amorphous SiO2 surface with an OH density of 4.1 nm⁻², reaction PH3 → PH2* + H* (with the H going to the surface's O, opening one of the surface's Si-O bonds), 1.45 nm² periodic slab, gas held at 10 Pa; transition-state theory on r²SCAN+rVV10 (remark: this method missed its lab check on sticking probabilities; one patch of a glass that a learned potential made; the slab has a lower form); Arrhenius activation energy of the reaction from the adsorbed state (250 °C): 2.33 eV; log10 of the prefactor of the reaction from the adsorbed state in s⁻¹ (250 °C): 11.8; log10 of the rate constant of the reaction from the adsorbed state in s⁻¹ (250 °C): -10.6; log10 of the reverse rate constant in s⁻¹ (250 °C): 1.5; log10 of the forward rate per site in s⁻¹, ignoring the reverse reaction (250 °C): -17.3
amorphous Al2O3 surface with an OH density of 7.2 nm⁻², reaction O-H* + MoO2Cl2 → O-MoO2Cl* + HCl at a full inhibitor layer of CF3COOH (bound by CF3COOH + OH* → C2O2F3* + H2O; 3.6 per nm²), less one molecule per cell,, 1.11 nm² periodic slab, gas held at 10 Pa; transition-state theory on HSE06-D3(BJ)//r²SCAN+rVV10 (remark: not checked against measurements; one patch of a glass that a learned potential made; the slab has a lower form; with estimated vibrations); Arrhenius activation energy of the reaction from the adsorbed state (400 °C): 0.82 eV; log10 of the rate constant of the reaction from the adsorbed state in s⁻¹ (400 °C): 7.1; log10 of the reverse rate constant in s⁻¹ (400 °C): 9.9; log10 of the reaction probability per collision (400 °C): -2.6
hydroxylated ZrO2(-111) in the monoclinic phase, with 4.5 bridging OH/nm², reaction O-H* + MoO2Cl2 → O-MoO2Cl* + HCl at a full inhibitor layer of aniline (bound by aniline + OH* → C6H6N* + H2O; 2.3 per nm²), 1.33 nm² periodic slab, gas held at 10 Pa; transition-state theory on rev-vdW-DF2//r²SCAN+rVV10 (remark: not checked against measurements; from a constrained structure, not a true saddle; the products lie above the transition state; with estimated vibrations); Arrhenius activation energy of the reaction from the adsorbed state (400 °C): 1.54 eV; log10 of the rate constant of the reaction from the adsorbed state in s⁻¹ (400 °C): 1.7; log10 of the reaction probability per collision (400 °C): -3.8
clean Mo(110), reaction Ru(tmm)(CO)3 → Ru(tmm)(CO)2* + CO* (Ru(tmm)(CO)3 = tricarbonyl(trimethylenemethane)ruthenium) at a full inhibitor layer of bis(dimethylamino)dimethylsilane (bound by SiMe2(NMe2)2 → SiC6H17N2* + ½ H2; 2.0 per nm²), less one molecule per cell,, 1.54 nm² periodic slab, gas held at 10 Pa; transition-state theory on optB88-vdW//r²SCAN+rVV10 (remark: not checked against measurements; an unconfirmed saddle; the inhibitors move aside, over an unknown barrier; with estimated vibrations); Arrhenius activation energy of the reaction from the adsorbed state (250 °C): 0.35 eV; log10 of the rate constant of the reaction from the adsorbed state in s⁻¹ (250 °C): 9.7; log10 of the reverse rate constant in s⁻¹ (250 °C): 12.9; log10 of the forward rate per site in s⁻¹, ignoring the reverse reaction (250 °C): 4.2
clean TiN (100) facet, reaction Ru(dmbd)(CO)3 → Ru(CO)3* + dmbd* (Ru(dmbd)(CO)3 = tricarbonyl(2,3-dimethylbutadiene)ruthenium), 1.16 nm² periodic slab, gas held at 10 Pa; transition-state theory on optB88-vdW//r²SCAN+rVV10 (remark: r2SCAN+rVV10 missed its lab check on sticking probabilities; from a constrained structure, not a true saddle; with estimated vibrations); Arrhenius activation energy of the reaction from the adsorbed state (250 °C): 0.59 eV; log10 of the rate constant of the reaction from the adsorbed state in s⁻¹ (250 °C): 7.4; log10 of the reverse rate constant in s⁻¹ (250 °C): -4.0; log10 of the reaction probability per collision (250 °C): 0.0
clean W(110), reaction Mo(NMe2)4 → Mo(NMe2)3* + NMe2* (Mo(NMe2)4 = tetrakis(dimethylamido)molybdenum) at a full inhibitor layer of aniline (bound by aniline → C6H6N* + ½ H2; 2.0 per nm²), less one molecule per cell,, 1.48 nm² periodic slab, gas held at 10 Pa; transition-state theory on optB88-vdW//r²SCAN+rVV10 (remark: not checked against measurements; with estimated vibrations); Arrhenius activation energy of the reaction from the adsorbed state (250 °C): 0.10 eV; log10 of the rate constant of the reaction from the adsorbed state in s⁻¹ (250 °C): 12.1; log10 of the reverse rate constant in s⁻¹ (250 °C): 5.6; log10 of the reaction probability per collision (250 °C): 0.0
amorphous Si3N4 with 4.3 NH2 and 4.3 NH per nm², reaction N-H* + MoCl5 → N-MoCl4* + HCl at a full inhibitor layer of hexafluoroacetylacetone (enol) (bound by Hhfac + NH2* → C5HO2F6* + NH3; 1.7 per nm²), less one molecule per cell,, 1.16 nm² cell, gas at 10 Pa; transition-state theory on HSE06-D3(BJ)//r²SCAN+rVV10 (remark: not checked against measurements; its edge-sharing tetrahedra may be unusually reactive; one patch of a glass that a learned potential made; the slab has a lower form; with estimated vibrations); Arrhenius activation energy of the reaction from the adsorbed state (400 °C): 1.25 eV; log10 of the rate constant of the reaction from the adsorbed state in s⁻¹ (400 °C): 3.8; log10 of the reverse rate constant in s⁻¹ (400 °C): 9.3; log10 of the reaction probability per collision (400 °C): -3.2
native oxide of molybdenum, modeled as amorphous MoO3 with 4.1 OH per nm², reaction O-H* + MoCl5 → O-MoCl4* + HCl at a full inhibitor layer of 3-hexyne (bound by hexyne + H* → C6H11*; 2.7 per nm²), 1.46 nm² periodic slab, gas held at 10 Pa; transition-state theory on optB88-vdW//r²SCAN+rVV10 (remark: not checked against measurements; a higher saddle may lie on the way; from a constrained structure, not a true saddle; one patch of a glass that a learned potential made; the products lie above the transition state; with estimated vibrations); Arrhenius activation energy of the reaction from the adsorbed state (400 °C): 0.80 eV; log10 of the rate constant of the reaction from the adsorbed state in s⁻¹ (400 °C): 8.2; log10 of the reaction probability per collision (400 °C): -3.7
model native oxide of Cu: Cu2O(100), bridging OH coverage 5.6 per nm², reaction O-H* + MoCl5 → O-MoCl4* + HCl at a full inhibitor layer of bis(dimethylamino)dimethylsilane (bound by SiMe2(NMe2)2 + H* → SiC4H12N* + C2H7N; 1.4 per nm²), less one molecule per cell,, 1.43 nm² periodic slab, gas held at 10 Pa; transition-state theory on rev-vdW-DF2//r²SCAN+rVV10 (remark: not checked against measurements; with estimated vibrations); Arrhenius activation energy of the reaction from the adsorbed state (400 °C): 0.52 eV; log10 of the rate constant of the reaction from the adsorbed state in s⁻¹ (400 °C): 9.3; log10 of the reverse rate constant in s⁻¹ (400 °C): 9.8; log10 of the reaction probability per collision (400 °C): 0.0
amorphous TiO2 surface with an OH density of 4.1 nm⁻², reaction O-H* + HfCl4 → O-HfCl3* + HCl at a full inhibitor layer of trimethoxy(propyl)silane (bound by Si(nPr)(OMe)3 + H* → SiC5H13O2* + CH4O; 2.0 per nm²), 1.46 nm² periodic slab, gas held at 10 Pa; transition-state theory on optB88-vdW//r²SCAN+rVV10 (remark: not checked against measurements; from a constrained structure, not a true saddle; one patch of a glass that a learned potential made; the rate leaves out the wait in a deeper state, so may be far too fast; the top may be a constrained point on the way into the layer; with estimated vibrations); Arrhenius activation energy of the reaction from the adsorbed state (250 °C): 0.91 eV; log10 of the rate constant of the reaction from the adsorbed state in s⁻¹ (250 °C): 4.7; log10 of the reaction probability per collision (250 °C): -0.6
clean Cu(111), reaction HfCp(NMe2)3 → C11H22HfN3* + H* (by C-H scission; HfCp(NMe2)3 = (cyclopentadienyl)tris(dimethylamido)hafnium) at a full inhibitor layer of methanethiol (bound by MeSH → CH3S* + ½ H2; 6.1 per nm²), 1.48 nm² periodic slab, gas held at 10 Pa; transition-state theory on rev-vdW-DF2//r²SCAN+rVV10 (remark: not checked against measurements; the inhibitors move aside, over an unknown barrier; with estimated vibrations); Arrhenius activation energy of the reaction from the adsorbed state (250 °C): 2.05 eV; log10 of the rate constant of the reaction from the adsorbed state in s⁻¹ (250 °C): -7.0; log10 of the reaction probability per collision (250 °C): -21.1
bare C54-TiSi2(001), reaction Ru(EtCp)(NC4H4) → C11H12NRu* + H* (by C-H scission; Ru(EtCp)(NC4H4) = (ethylcyclopentadienyl)(pyrrolyl)ruthenium), 1.57 nm² cell, gas at 10 Pa; transition-state theory on optB88-vdW//r²SCAN+rVV10 (remark: r2SCAN+rVV10 missed its lab check on sticking probabilities; its electronic state is in doubt; the adsorbed molecule has a nearly broken bond; the slab has a lower form); Arrhenius activation energy of the reaction from the adsorbed state (250 °C): 0.87 eV; log10 of the rate constant of the reaction from the adsorbed state in s⁻¹ (250 °C): 4.4
amorphous Si2N2O slab bearing NH2 (1.7 nm⁻²), OH (3.4 nm⁻²) and NH (3.4 nm⁻²), reaction N-H* + Ru(EtCp)2 → N-Ru(EtCp)* + EtCpH (Ru(EtCp)2 = bis(ethylcyclopentadienyl)ruthenium), 1.18 nm² periodic slab, gas held at 10 Pa; transition-state theory on rev-vdW-DF2//r²SCAN+rVV10 (remark: this method missed its lab check on sticking probabilities; its edge-sharing tetrahedra may be unusually reactive; one patch of a glass that a learned potential made; the slab has a lower form; with estimated vibrations); Arrhenius activation energy of the reaction from the adsorbed state (250 °C): 2.01 eV; log10 of the rate constant of the reaction from the adsorbed state in s⁻¹ (250 °C): -7.3; log10 of the reverse rate constant in s⁻¹ (250 °C): 8.5; log10 of the reaction probability per collision (250 °C): -19.1
clean Ru(0001), reaction [C4H9S]* + Ru(PhEt)(Et-chd) → [C4H9S]Ru(PhEt)* + Et-chd (Ru(PhEt)(Et-chd) = (1-ethyl-1,4-cyclohexadiene)(ethylbenzene)ruthenium) at a full inhibitor layer of butanethiol (bound by BuSH → C4H9S* + ½ H2; 5.7 per nm²), 1.57 nm² periodic slab, gas held at 10 Pa; transition-state theory on r²SCAN+rVV10 (remark: not checked against measurements; from a constrained structure, not a true saddle; its electronic state is in doubt; with estimated vibrations); Arrhenius activation energy of the reaction from the adsorbed state (250 °C): 6.93 eV; log10 of the prefactor of the reaction from the adsorbed state in s⁻¹ (250 °C): 15.0; log10 of the rate constant of the reaction from the adsorbed state in s⁻¹ (250 °C): -51.7; log10 of the reaction probability per collision (250 °C): -66.4
amorphous HfO2 surface with an OH density of 6.7 nm⁻², reaction Hf(NMe2)4 → HfC8H24N4(H)* (in which the surface's O-H bond parts, with what it took from the surface in brackets; Hf(NMe2)4 = tetrakis(dimethylamido)hafnium) at a full inhibitor layer of chlorotrimethylsilane (bound by SiMe3Cl + H* → SiC3H9* + HCl; 2.5 per nm²), 1.19 nm² periodic slab, gas held at 10 Pa; transition-state theory on HSE06-D3(BJ)//r²SCAN+rVV10 (remark: not checked against measurements; one patch of a glass that a learned potential made; with estimated vibrations); Arrhenius activation energy of the reaction from the adsorbed state (250 °C): 0.47 eV; log10 of the rate constant of the reaction from the adsorbed state in s⁻¹ (250 °C): 6.4; log10 of the forward rate per site in s⁻¹, ignoring the reverse reaction (250 °C): -2.2
amorphous Ta2O5 surface with an OH density of 4.7 nm⁻², reaction O-H* + MoO2Cl2 → O-MoO2Cl* + HCl at a full inhibitor layer of bis(dimethylamino)dimethylsilane (bound by SiMe2(NMe2)2 + H* → SiC4H12N* + C2H7N; 3.1 per nm²), less one molecule per cell,, 1.27 nm² periodic slab, gas held at 10 Pa; transition-state theory on optB88-vdW//r²SCAN+rVV10 (remark: not checked against measurements; one patch of a glass that a learned potential made; the slab has a lower form; with estimated vibrations); Arrhenius activation energy of the reaction from the adsorbed state (400 °C): 0.29 eV; log10 of the rate constant of the reaction from the adsorbed state in s⁻¹ (400 °C): 9.6; log10 of the reverse rate constant in s⁻¹ (400 °C): 10.3; log10 of the reaction probability per collision (400 °C): -3.6
H/Si(100)-(2×1) at one H per dimer atom, reaction Mo(C6H6)2 → Mo(C6H6)* + C6H6, 1.18 nm² periodic slab, gas held at 10 Pa; transition-state theory on HSE06-D3(BJ)//r²SCAN+rVV10 (remark: r2SCAN+rVV10 missed its lab check on sticking probabilities; a lower path may exist; other bonds change too; the saddle covers only part of the step); Arrhenius activation energy of the reaction from the adsorbed state (250 °C): 1.79 eV; log10 of the rate constant of the reaction from the adsorbed state in s⁻¹ (250 °C): -4.0; log10 of the reverse rate constant in s⁻¹ (250 °C): 0.4